Calculated properties

Q: What does transition-state theory on r2SCAN+rVV10 give for the reaction IMe → C5H7N2* + H* (by C-H scission; IMe = 1,3-dimethylimidazol-2-ylidene) on clean Cu(111) surface (10 Pa gas pressure, 0.88 nm² cell) (remark: this method missed its lab check on sticking probabilities)?
A: The Arrhenius Ea of the reaction from the adsorbed state at 250 °C is 0.93 eV, the base-10 logarithm of the Arrhenius A factor for reaction from the adsorbed precursor state in s⁻¹ at 250 °C is 12.3, the log10 of the rate constant from the adsorbed state in s⁻¹ at 250 °C is 3.3, the log kb (base 10, backward reaction, s⁻¹) at 250 °C is 4.8 and the log10 γ (γ = reaction probability per collision) at 250 °C is 0.0.

Task: estimate the PBEsol on HSE06 geometries result for As on Si's site next to interstitial F in alpha-quartz SiO2 (P3221) (charge -1, spin 1/2, about C1 symmetry, nucleus: As with 4 O at 1.77 to 1.86 Å and 1 F at 1.84 Å, part of the defect and with the most spin) (remark: this charge is never the stable one).
Answer: arsenic-75 quadrupolar coupling constant CQ -54.6 MHz and Voronoi atomic spin population ρ 0.394 electrons

Q: What does DFT-r2SCAN give for the 99 O atoms in amorphous In-Ga-Zn oxide (In:Ga:Zn = 2:1:1) (defect-free, quenched sample 6) (remark: not checked against measurements; a learned potential made the glass)?
A: The initial-state O 1s core-electron binding energy (CEBE) relative to the mean of all O atoms, averaged across the 11 with bonds to 3 In and 1 Ga is 0.19 eV, the initial-state O 1s core-electron binding energy (CEBE) relative to the mean of all O atoms, averaged across the 10 with bonds to 3 In and 1 Zn is 0.11 eV, the average initial-state O 1s binding energy shift of the 4 atoms coordinated by 4 In, relative to the average over all O atoms is -0.19 eV, the initial-state O 1s core-electron binding energy (CEBE) relative to the mean of all O atoms, averaged across the 8 with bonds to 1 In and 2 Ga is 0.11 eV, the mean initial-state O 1s BE shift from the all-site mean for the 3 sites with 1 In, 2 Ga and 1 Zn nearest neighbours is 0.28 eV and the mean initial-state O 1s BE shift from the all-site mean for the 4 sites with 1 In, 1 Ga and 1 Zn nearest neighbours is -0.18 eV.

Task: estimate the LAK ΔSCF on r2SCAN geometries result for an In atom (neighbours O at 2.13, 2.16, 2.16, 2.17, 2.25 and 2.27 Å; nearest metal Zn at 3.00 Å; 2.47 Å from the defect) at interstitial H (charge +1; as a hydroxyl; nearest metals Zn at 2.3 Å, Ga at 2.4 Å, In at 2.5 Å, In at 2.8 Å and Zn at 3.0 Å) in amorphous InGaZnO4 (cooled at 3 K/ps) (remark: not checked against measurements; a learned potential made the glass; includes a lasting rearrangement of the glass; without the cell's charged background, about 0.2 eV higher per unit of positive charge).
Answer: In 3d XPS binding energy shift vs. the mean over In atoms in the defect-free film -0.12 eV

Q: What does r2SCAN+rVV10 give for an unsupported (101) nanosheet comprising 5 cationic layers of t-ZrO2 (P42/nmc) (top and bottom surfaces each with 4 HF added per 45 Å², Miller indices of the 3.6 × 3.6 × 5.2 Å cell) (remark: not checked against measurements; sensitive to the arrangement of H; the k-mesh can miss a band edge)?
A: The electron affinity measured from the bulk EC to the mean of the two surface vacuum levels is 2.83 eV.

Task: estimate the DFT-r2SCAN result for hexagonal CaRh3B2 (P6/mmm) (r2SCAN-relaxed structure).
Answer: ⟨vF⟩ 6.74 ×10⁵ m/s

Q: What does r2SCAN+rVV10 give for NaCl-type Al0.67Sc0.33N with titanium substituting for 4.17% of the cations and carbon for 4.17% of the anions (fully relaxed Al30Sc16Ti2C2N46 supercell, one special quasi-random structure) (remark: not checked against measurements)?
A: The a lattice parameter is 4.229 Å.

Q: What does HSE06 on r2SCAN geometries give for an In atom (bonded to 6 O; 2.71 Å from the defect) at interstitial H (charge -1; as a hydroxyl; nearest metals Zn at 2.2 Å, In at 2.5 Å, In at 2.7 Å, Ga at 3.3 Å and Ga at 3.3 Å) in amorphous 3:1:2 indium-gallium-zinc oxide (remark: such values missed their lab check, which had only other elements; a learned potential made the glass; the structure isn't a minimum in HSE06; it may ionize in a larger cell; metals trap two of the electrons, and in HSE06 such forms are almost never as stable as charge +1; includes a lasting rearrangement of the glass)?
A: The ¹¹⁵In nuclear quadrupole coupling constant (C_Q) is -221 MHz.